DFT results

compound & space group & system & theory & remark & result \\
\hline
gas-phase protolysis Cu(iPr-amd) + (CH3)3CNH2 → Cu((CH3)3CNH) + HiPr-amd & - & HiPr-amd: N,N'-diisopropylacetamidine, iPr-amd: N,N'-diisopropylacetamidinate & ωB97M-V//ωB97X-D3(BJ) & this method missed its lab check on activation energies; the saddle lies below the separated products & H(TS) − H(separated reactants) at 298 K on the singlet (S = 0) surface -82.0 kJ mol⁻¹ \\
m-ZrO₂ & - & Al–Ga complex (Al_Zr–Ga_Zr), ground-state structure at each charge state q & r²SCAN & not checked against measurements & relaxation volume at charge -2, Fermi level at the top of the valence band -2.1 Å^3; trace of the relaxation volume tensor for q = -2, EF at the CBM -2.3 Å^3; slope of defect formation energy vs. (001) biaxial tensile strain, charge state -2, Fermi level at VBM 205 meV/%; linear coefficient of E_f(ε) for uniaxial stress in the [100] direction, ε > 0 in tension, charge state -2, εF at the VBM -44 meV/% \\
IrO₂ & P4₂/mnm & dissolved Ag, chemical-potential range limited by precipitation of the pure elements or by vacancies forming spontaneously, without other compounds as competing phases & r²SCAN & this method missed its lab check; this route is in doubt & activation energy for Ir-vacancy-mediated diffusion at equilibrium under Ir-rich conditions, referenced to the most stable site 8.45 eV; activation energy for Ir-vacancy-mediated diffusion at equilibrium under O-rich conditions, referenced to the most stable site 5.59 eV \\
C-type Y₂O₃ & - & N on the O site (N_O), charge state +2, C1 symmetry & HSE06 at r2SCAN's lattice & - & bond length r(N–O) in the defect centre 1.373 Å \\
interstitial H in a non-crystalline In-Ga-Zn mixed oxide (In:Ga:Zn = 2:1:3 by moles of metal) & - & averaged across sites & DD-PBE0 + transition-state theory with r2SCAN prefactors & a learned potential made the glass; not checked against measurements; only 11 of 28 sites gave a value; in r2SCAN it would probably ionise first at some sites; a larger cell would probably lower r2SCAN's barrier at most sites & log10(rate/s⁻¹) at T = 100 °C, hydroxyl formation from H bound to metal, lowest-barrier hop, defect charge -1 0.2 \\
non-crystalline In–Ga–Zn oxide with [In]:[Ga]:[Zn] = 1:3:2 & - & O atom (bonded to 2 Ga and 1 Zn; 3.43 Å from the defect) at an O vacancy (charge +2; the missing O was bonded to 1 In, 1 Ga and 2 Zn; nearest metals Ga at 1.9 Å, Zn at 2.3 Å, Zn at 2.3 Å, In at 2.8 Å and Zn at 3.4 Å) & r²SCAN & not checked against measurements; a learned potential made the glass; without the cell's charged background, about 0.2 eV higher per unit of positive charge; with the core hole its sign may differ & initial-state O 1s core-level shift (CLS) from the mean O binding energy in the defect-free film 0.32 eV; initial-state ΔBE(O 1s) vs. the same atom without the defect 0.08 eV \\
interstitially incorporated Ni in amorphous SrTiO₃ & - & EF at midgap & r2SCAN+rVV10 on r2SCAN geometries & not checked against measurements; a learned potential made the glass & q of the most stable charge state 2 e \\
hydroxyl-terminated monoclinic HfO₂(1̄11) with 2.3 terminal and 2.3 bridged OH per nm² & - & band of the O-H stretch of OH bonded to Hf and Mo (one mode per cell) at the reacting site after the step O-MoF5* + H2O → O-MoF4(OH)* + HF (earlier: MoF6 binds at O-H and loses F as HF), 1.3 nm² surface cell & r2SCAN+rVV10 & not checked against measurements; other bonds also changed, which the equation doesn't show; the product may have lower forms & absolute IR intensity A per cell (E-field perpendicular to the surface) 27 km/mol \\